At the r2SCAN meta-GGA level, substitutional Te on the Ge site at the 90° Shockley partial dislocation in Ge (germanium) (space group No. 227) (Burgers vector 1/6⟨112⟩, line along ⟨110⟩, glide plane (111), core structure: glide set, with the double-period reconstruction, one defect per 16.1 Å of line) (remark: not checked against measurements) shows a transition level above the bulk valence band (+1/0, at the core) of 0.20 eV and a transition level above the bulk valence band (+2/+1, in the bulk) of 0.32 eV.

At the HSE06 hybrid DFT level, Al replacing Si in ZrSiO4 (zirconium silicate) (space group No. 141) (charge 0, spin 1/2, about Cs symmetry, nucleus: Si with 4 O at 1.62 to 1.63 Å, 3.3 Å from the atom with the most spin) (remark: a lower, rearranged state exists; the isotropic part lacks core polarization) shows an isotropic ²⁹Si hyperfine coupling a of 1.49 MHz and an axial ²⁹Si hyperfine coupling b (A∥ = a + 2b) of -0.33 MHz.

According to ωB97M-V/SMD//B3LYP-D4, the first transition state in the aqueous cleavage of the Si-H bond of Si(CH3)3-H (a cluster model of hydrogen-rich SiC or SiCO) by water (3 further explicit waters, in pure water, direct path with no adduct; at this point: Si-O forms and Si-H breaks) has a Si-H Wiberg bond order (bond to the leaving group) of 0.14, an intrinsic atomic orbital charge on the central Si of 1.50 e, an intrinsic atomic orbital charge on the leaving H of -0.66 e and a Si-O Wiberg bond order (forming bond) of 0.50.

According to HSE06 ΔSCF on r2SCAN+rVV10 geometries, a surface O atom (bonded to H and Si, and to B of the adsorbate; level with the adsorbate-free surface's top heavy atom) beside intact adsorbed BCl3 on Si0.5Ge0.5(100), with OH on each dimer's Si and H on its Ge, on alternate sides of the row (coverage 0.82 per nm²) (remark: its lab check passed, but had no case like this; one random arrangement of the alloy) has a core-level O 1s binding energy (from the vacuum level of the adsorbate-free surface, calibrated to one measured line) of 538.71 eV.